Within r2SCAN+U, Cs₃SrPu₂Cl₉ (space group No. 164) is found to have an energy above the convex hull of 14 meV atom⁻¹ and a density ρ of 3.94 g cm⁻³.